Simulation summary

rhombohedral barium orthovanadate in R-3m / BSE on r2SCAN / linear dichroism of the O K edge: 1.54 Mb / depth of the O K edge's first peak under the conduction band by the Bethe-Salpeter equation: 2.8 eV